DD-r2SCAN run on InGaZnO4 (P2/m), Cr_Ga center, ordered cations, spin moment of 1 μB in the +2 charge state and 2 μB in the +1 charge state (remark: such values missed their lab check) finished: reorganisation energy λ for q = +2, starting at the q = +1 equilibrium geometry = 1.07 eV, Huang–Rhys factor for lattice relaxation after the charge-state change +1 → +2, evaluated in charge state +2 = 25, effective phonon energy ħΩ in charge state +2, along the +2/+1 configuration coordinate = 38 meV, reorganisation energy λ for q = +1, starting at the q = +2 equilibrium geometry = 1.16 eV, Huang–Rhys factor for lattice relaxation after the charge-state change +2 → +1, evaluated in charge state +1 = 28, effective phonon energy ħΩ in charge state +1, along the +2/+1 configuration coordinate = 37 meV
ωB97M-V/SMD//B3LYP-D4 run on the aqueous oxidation of the Ge-Ge bond of Ge(GeH3)2F-GeH3 (a cluster model of germanium) by peracetic acid, 3 further explicit waters, etchant at 1 mol/L, one-step oxidation (remark: this method missed its lab check; the change with temperature is unreliable; probably too high, as this functional overestimates saddles with a long O-O bond; ωB97M-V's barriers for Ge and SiGe are far above those from measured etch rates) finished: activation free energy at 80 °C (largest rise from the reactants or any earlier minimum) = 138.4 kJ mol⁻¹, lg(k/s⁻¹) per bond from Eyring theory at 80 °C and c(etchant) = 1 mol/L = -7.6
harmonic transition-state theory on rev-vdW-DF2 run on the reaction Ti(N(CH3)2)4* → Ti(CH3NCH2)(N(CH3)2)3* + H* on Si-terminated C54-TiSi2(111) precovered with 8.8 Si per nm², 1.82 nm² cell (remark: this method missed its lab check on clean surfaces' barriers; the barrier may be far too high, as the path may not begin at the reactant's lowest pose; the search may have missed a lower arrangement of the layer; may be too fast, as any rise to the separated fragments isn't counted) finished: log10(kf/s⁻¹) at 200 °C = 2.5, log10(kf/s⁻¹) at 300 °C = 4.6, log10(kf/s⁻¹) at 400 °C = 6.0, log10 of the reactive sticking probability at 300 °C = -2.1
HSE06 ΔSCF on HSE06+D3(BJ) geometries run on amorphous Al2O3/monolayer MoS2 stack, O atom (bonded to 2 Al at 1.71 to 1.72 Å with an angle of 116°; 1.4 Å into the amorphous Al2O3 from the interface) in a stack (remark: atoms' shifts narrowly missed their lab check; one small model of the interface) finished: O 1s BE shift (reference: mean peak position inside the amorphous Al2O3 film) = -0.82 eV
r2SCAN+rVV10 run on free-standing (001) slab of tetragonal (P42/nmc) HfO2 with 6 cation layers, indexing cell 3.6 Å × 3.6 Å × 5.2 Å, HCl uptake of 1 per 25 Å² per side (remark: not checked against measurements; the film left that phase as it relaxed, and what it became depends on the search) finished: excess normal force per unit width per face along the 5.04 Å cell edge (positive in tension) = -4.87 N/m, excess stress per surface transverse to the 5.04 Å cell edge (positive values tensile) = -8.84 N/m, excess shear stress per face along the 5.04 Å cell edge (absolute value) = 1.77 N/m
r2SCAN-D4//ωB97X-D3(BJ) run on LaI3 → LaI2 + I (gas phase) (remark: not checked against measurements) finished: bond dissociation energy (BDE) at 0 K = 3.86 eV
PBEsol run on rutile TiO2 with 2 Al for Ti and 2 interstitial Li in 8 formula units, lowest arrangement found, stress-free, space group C2, the ideal rutile cell's axes a ≤ b (remark: the same calculation in PBEsol on the r2SCAN+rVV10 structure missed its lab check) finished: electronic contribution to the permittivity along a = 5.21, high-frequency dielectric constant along b = 5.27, ε∞ (E ∥ c) = 6.33
r2SCAN + T-matrix and Boltzmann transport run on zinc-blende Ge0.5Si0.5, Se_Ge center, ordered structure, +2 charge state, defect concentration 1×10²⁰ cm⁻³, electron-phonon scattering neglected (remark: this method missed its lab check on dopants that give free carriers; the real, disordered material conducts heat much less well) finished: average rate of phonon scattering by defects at 0.5 THz = 0.0042 ns⁻¹, average rate of phonon scattering by defects at 1 THz = 0.070 ns⁻¹, average rate of phonon scattering by defects at 1.5 THz = 0.38 ns⁻¹, average rate of phonon scattering by defects at 2 THz = 1.4 ns⁻¹, average rate of phonon scattering by defects at 3 THz = 14 ns⁻¹, average rate of phonon scattering by defects at 4 THz = 12 ns⁻¹
r2SCAN + Boltzmann transport run on P-3m1 Pt2Al3(01-12) with one adsorbed F atom per cell, 151 Å² surface supercell (remark: this method missed its lab check on pure metals) finished: diffuse scattering fraction 1 - p (0 for specular scattering) = 0.546, current-direction-averaged slope of film resistivity versus inverse thickness per surface, thick-film limit = 15.76 μΩ cm nm, Δρ·d per surface, thick-film limit, I ∥ [2-1-10] = 4.16 μΩ cm nm, Δρ·d per surface, thick-film limit, I ∥ [01-1-1] = 27.54 μΩ cm nm, diffuse scattering cross-section per defect, σ_diff = 4.2 Å², surface-defect resistivity increase times thickness, referred to the clean surface, per 1 nm⁻² of defects = 1.20 μΩ cm nm
PBEsol run on polar orthorhombic (Pca21) ZrO2 with Lu on 3.12% of the cation sites and Nb on 3.12% of the cation sites, stress-free, one quasi-random Zr30LuNbO64 cell, uniform polarization reversal with oxygen crossing the cation planes, through Pbcm (remark: the same calculation in r2SCAN+rVV10 missed its lab check; real films switch at far lower fields) finished: homogeneous-switching coercive field from the path's steepest slope, forward = 14.6 MV/cm, intrinsic switching field from the maximum slope of the energy path, backward = 14.8 MV/cm
RPBE//rev-vdW-DF2 run on N(CH3)2* adlayer on β-Mo2N(001) (Mo/N termination), slab cell with a surface area of 1.08 nm² (remark: not checked against measurements; at best metastable in rev-vdW-DF2; a forced packing, past saturation) finished: Ē_f per adsorbate (θ = 7.4 nm⁻², zero of energy: CH4(g), NH3(g), H2(g)) = 4.02 eV
LDA + Kubo-Greenwood on PBEsol geometries run on W80O20 in the amorphous state, rapidly cooled from the melt, vibrations excluded (remark: the same calculation in r2SCAN missed its lab check on glasses; a learned potential made the glass) finished: residual electrical resistivity = 161 μΩ·cm
TASK on r2SCAN geometries run on 4H-SiC (space group P6₃mc) in which B replaces 2.78% of the C atoms (1.3×10²¹ cm⁻³), ordered neutral k-site dopants, 4 Si neighbors, undoped-host lattice (r2SCAN), site sym. 3m, w/o SOC (remark: not checked against measurements; another form is close in energy, and other methods may prefer it; its carriers are neither clearly free nor bound; the valence band edge is ill-defined) finished: minority-spin VB edge shift (doped − undoped), lowest split level = -0.237 eV, minority-spin spectral weight carried by the lowest level arising from the splitting of the valence band maximum (VBM) = 47 %, doping-induced valence-band-edge shift ΔEv for the second-lowest split component (minority spin) = 0.493 eV, share of the valence-band-edge spectral weight in its second-lowest split component (minority spin) = 50 %
r2SCAN+rVV10 run on antipolar o-HfO2 (Pbca) with 12.5% Lu cation substitution compensated by 3.12% vacancies on the O sublattice, unstressed, disorder represented by a single Hf28Lu4O62 quasirandom cell finished: Lu effective coordination number = 6.6, mean bond length at Lu sites = 2.242 Å, Hf effective coordination number = 6.6, mean bond length at Hf sites = 2.125 Å, O effective coordination number = 3.4, mean bond length at O sites = 2.134 Å
scalar-relativistic LDA run on neutral Mg atom interacting with a neutral Bi atom in vacuum, most stable electronic state found, E = 0 for the dissociated atoms (remark: not checked against measurements) finished: interatomic potential at 0.6 Å = 844.5 eV, interatomic potential at 0.7 Å = 509.7 eV, interatomic potential at 0.8 Å = 320.8 eV, interatomic potential at 0.9 Å = 202.8 eV
optB88-vdW//r2SCAN+rVV10 run on unpassivated (010)-oriented NiSi (Pnma axes, with b the smallest lattice constant), reaction RuO4 → RuO3* + O*, in-plane cell area 1.13 nm² (remark: r2SCAN+rVV10 missed its lab check on barriers; a higher saddle may lie on the way; a structure isn't fully relaxed; other bonds change too; the slab has a lower form) finished: apparent activation energy relative to the separated reactants = -6.97 eV, largest local barrier along the path, from an on-path minimum = 0.02 eV